Calculated properties

Task: estimate the r2SCAN result for an In atom (neighbours O at 2.16, 2.16, 2.24, 2.25 and 2.34 Å; H at 1.87 Å; nearest metal Zn at 3.15 Å; 1.87 Å from the defect) at an O vacancy holding two H (charge 0; as two H on metals; the missing O was bonded to 3 In; nearest metals In at 1.8 Å, In at 2.2 Å, In at 2.3 Å, In at 3.1 Å and In at 3.3 Å) in amorphous In-Zn oxide (In:Zn = 5:1) (remark: such values missed their lab check, which had only other elements; a learned potential made the glass; includes a lasting rearrangement of the glass).
Answer: quadrupole coupling C_Q of ¹¹⁵In 177 MHz and field-gradient asymmetry η 0.35